Calculated properties

A substitutional chlorine impurity at the oxygen site complexed with a substitutional silicon impurity at the aluminum site in sapphire (Al2O3) (charge -1, spin 1/2, about C1 symmetry, nucleus: O with 3 Al at 1.82 to 1.88 Å and 1 Si at 2.03 Å, 2.03 Å from the atom with the most spin) was studied in DD-PBE0 on HSE06 geometries, where its isotropic ¹⁷O HFCC equals -42.7 MHz, its ¹⁷O anisotropic HFCC A_aniso (A∥ = A_iso + 2A_aniso) equals -8.65 MHz, its ¹⁷O quadrupolar coupling constant C_Q equals -2.11 MHz and its integrated spin magnetization in the atom's Voronoi volume equals 0.058 electrons. A substitutional germanium impurity at the silicon site complexed with a substitutional hafnium impurity at the silicon site in α-quartz SiO2 in P3221 (charge -1, spin 1/2, about C1 symmetry, nucleus: O with 1 Si at 1.61 Å, 1 Ge at 1.96 Å and 1 Hf at 2.55 Å, 1.96 Å from the atom with the most spin) was studied in hybrid DFT (HSE06) (remark: a lower, rearranged state exists), where its isotropic ¹⁷O HFCC equals -132 MHz, its ¹⁷O anisotropic HFCC A_aniso (A∥ = A_iso + 2A_aniso) equals -24.1 MHz, its ¹⁷O quadrupolar coupling constant C_Q equals 3.98 MHz, its nuclear quadrupole coupling asymmetry η equals 0.78, its integrated spin magnetization in the atom's Voronoi volume equals 0.155 electrons and its s contribution to the site's PAW-sphere spin magnetisation equals 0.015 electrons.